Simulation summary

Mg6NiO8 (space group Fm-3m, No. 225); r2SCAN+U; ratio of bulk to shear moduli (K/G): 1.34; vl: 9.01 km/s; transverse wave speed cT: 5.51 km/s; mean sound speed: 6.09 km/s; Debye temperature (ΘD): 852 K; minimal lattice thermal conductivity (k_min): 2.5 W/m·K